Ba3InO in Pm-3m, (211) surface by r2SCAN meta-GGA -> surface energy σ 0.49 J m⁻²